Within HSE06 (relaxed in HSE06), one F atom replacing one O atom in a-InGaZnO4 (remark: a learned potential made the glass; not checked against measurements; a lower hop is often missed; one hop doesn't show how mobile it is; the sites that gave a value needn't be typical) is found to have a spread (standard deviation) across sites of the lowest one-hop diffusion barrier of F, charge +1 of 0.50 eV.

chlorine incorporated in place of oxygen in an amorphous oxide of In, Ga and Zn in the atomic ratio 5:1:3 was studied in DD-PBE0 (remark: a learned potential made the glass; not checked against measurements; a lower hop is often missed; one hop doesn't show how mobile it is), where its spread (standard deviation) across sites of the lowest one-hop diffusion barrier of Cl, charge +1 equals 0.71 eV.

interstitial H in amorphous Sn-Zn oxide (Sn:Zn = 1:1) was studied in r²SCAN (remark: a learned potential made the glass; not checked against measurements), where its site-to-site spread (SD) of the lowest single-hop O–O proton transfer barrier, q = +1 equals 0.22 eV.